Simulation summary

| Formula | Case | Theory | Remark | Result |
|---|---|---|---|---|
| a-HfO2/a-Al2O3 interface with a nearby oxygen vacancy | 4.1 Å from interface 1 in a-Al2O3, coordinated by 3 Al | r2SCAN | one site in one model; a nearby site is lower; a lower state of another sort isn't counted; a lower structure may be missing; the same calculation in HSE06 missed its lab check | +2/0 CTL referenced to the VBM of amorphous HfO2 3.18 eV |
| oxygen-vacancy–nitrogen complex near the interface of an amorphous HfO2 film on amorphous SiO2 | depth in a-HfO2 = 5.5 Å, relative to interface 1 | r2SCAN | one site in one model; the same calculation in HSE06 missed its lab check | 0/-1 CTL referenced to the VBM of amorphous HfO2 1.62 eV |